* Cu2MgSiS4 (space group Pmn21), (010) surface: r2SCAN+rVV10 IP 5.31 eV
* orthorhombic Mg40Zn7SnN32 (010) (space group Imm2): r2SCAN IP 3.37 eV
* monoclinic MgCdBr4 (100) (space group C2/m): r2SCAN IP 7.54 eV
* LiNbO3-type magnesium metastannate (11-20): r2SCAN IP 7.04 eV